Computed values

1. VYTlCl6 (No. 163): r²SCAN+U+rVV10 (remark: without LO-TO splitting) top zone-centre optical mode 316 cm^-1
2. L12 PtNi3 (No. 221): DFT-PBEsol EPC constant λ for minority-spin electrons 0.42, minority-spin transport electron-phonon coupling constant 0.50
3. manganese chromate (MnCrO4) (No. 63), at 300 kelvin: r²SCAN+U upper cut-off frequency enclosing 50% of the integrated spectral thermal conductivity κ(ω) 76 cm^-1, upper cut-off frequency enclosing 90% of the integrated spectral thermal conductivity κ(ω) 173 cm^-1
4. Ca3PN (No. 62): DFT-r2SCAN static k value 21.5
5. SnSe (P21/m): r²SCAN+rVV10 Sn-projected mean phonon frequency 84 cm^-1, Se-projected mean phonon frequency 118 cm^-1
6. RbZn2(BO3)Cl2 (R32): DFT-r2SCAN vibrational contribution to the free energy at 50 K 64 meV/atom, vibrational contribution to the free energy at 100 K 60 meV/atom, vibrational contribution to the free energy at 200 K 43 meV/atom, vibrational contribution to the free energy at 298 K 18 meV/atom, vibrational contribution to the free energy at 600 K -97 meV/atom, vibrational contribution to the free energy at 1000 K -303 meV/atom
7. FeBaTeO6 (No. 149): r²SCAN+U (remark: Force constants that were fitted to randomly displaced supercells do give a clearly imaginary mode, which these waves may have missed) one-dimensional r.m.s. amplitude of vibration of barium atoms at 0 K 0.039 Å, one-dimensional r.m.s. amplitude of vibration of iron atoms at 0 K 0.039 Å, one-dimensional r.m.s. amplitude of vibration of tellurium atoms at 0 K 0.032 Å, one-dimensional r.m.s. amplitude of vibration of oxygen atoms at 0 K 0.059 Å
8. LiSrN (P42/mmc): DFT-r2SCAN static k value 12.4